As substituting for Si at the Σ5 (001) twist grain boundary in diamond-cubic Si, charge 0, one solute atom per 1.48 nm² by DFT (r2SCAN) (remark: not checked against measurements; a carrier is delocalized, so it depends on the cell's size) => solute binding energy at the most stable site relative to a substitutional site in bulk Si, negative if bound -0.28 eV